Computed values

r2SCAN molecular dynamics gives the recoil ejection of GeF from the surface of F/Ge(100) at a coverage of 12.5 nm⁻² (substrate initially bare with p(2×2) buckled dimers) (GeF launched outward along the surface normal as a whole with 5.754 eV, one trajectory, 2 Ge-Ge and 2 Ge-F bonds to the substrate, Ge 1.73 Å under the highest atom, 1.28 nm² surface cell, 0 K) an E$_{kin}$,⊥(GeF) at t = 147.75 fs of 1.59 eV and an E$_{kin}$,⊥(GeF) at t = 177.17 fs of 1.37 eV.